{"formula": "MgHfAgIn", "sg": "P4mm", "xc": "DFT-r2SCAN", "reflectance trough wavelength [nm]": 490, "dip reflectivity R_dip [%]": 54}
{"formula": "Sr3Zn2In9", "sg": "Immm", "xc": "DFT-r2SCAN", "formation enthalpy [eV/atom]": -0.4}
{"formula": "Zr3Rh4", "sg": "R-3", "xc": "DFT-r2SCAN", "minimum Zr–Rh interatomic distance [Å]": 2.67, "NN Rh–Rh separation [Å]": 2.78}
{"formula": "Pd9ZnBi2", "sg": "P4/mmm", "xc": "DFT-r2SCAN", "elastic stiffness constant C11 [GPa]": 196, "elastic stiffness constant C12 [GPa]": 133, "elastic stiffness constant C13 [GPa]": 128, "elastic stiffness constant C33 [GPa]": 189, "elastic stiffness constant C44 [GPa]": 61.2, "elastic stiffness constant C66 [GPa]": 54.9}
{"formula": "Mg14ZrV", "sg": "Amm2", "xc": "DFT-r2SCAN", "Bader volume averaged over Mg sites [Å3]": 16.7, "Bader volume averaged over Zr sites [Å3]": 65.0, "Bader volume averaged over V sites [Å3]": 48.9}
{"formula": "C17H12ClNO", "sg": "P-1", "xc": "r2SCAN+rVV10", "Bader volume averaged over C sites [Å3]": 10.5, "Bader volume averaged over H sites [Å3]": 6.1, "Bader volume averaged over O sites [Å3]": 17.4, "Bader volume averaged over N sites [Å3]": 12.9, "Bader volume averaged over Cl sites [Å3]": 30.4}
{"formula": "Ag3PO4", "sg": "P-43n", "xc": "DFT-r2SCAN", "highest O NQR frequency [MHz]": 1.50}
{"formula": "distorted trirutile CrTa2O6", "xc": "r2SCAN+U", "ratio of bulk modulus to shear modulus": 2.06, "speed of longitudinal sound waves [km/s]": 5.88, "shear-wave speed cs [km/s]": 3.19, "mean sound velocity vm [km/s]": 3.56, "Debye temperature [K]": 468, "κph,min [W/mK]": 1.3}